1. Si(100) 2×1 with both atoms of every dimer bearing one H, etch step (*O)2(*SiH)SiH + HCl(g) → (*O)2SiHCl + *SiH2 (HCl breaking the Si-Si dimer bond; O inserted in two of its back bonds), surface unit cell of 1.18 nm²: transition-state theory on rev-vdW-DF2//r²SCAN+rVV10 (remark: r2SCAN+rVV10 missed its lab check on barriers) log10 of the rate of crossing the barrier in s⁻¹ (from the gas at 1 Torr, per free site, 25 °C) -13.7, log10 of the rate of crossing the barrier in s⁻¹ (from the gas at 1 Torr, per free site, 250 °C) -6.5, log10 of the rate of crossing the barrier in s⁻¹ (from the gas at 1 Torr, per free site, 600 °C) -2.6, log10 of the rate constant of crossing the barrier in s⁻¹ (from the adsorbed state, 25 °C) -6.5